First-principles data

HSE06 run on Bi12NiGa11O48 (space group Cmmm) finished: net moment = 0.0 μB per atom
r2SCAN run on Co12Ni9Te4 (space group Cmcm) finished: energy of formation = 0.0 eV per atom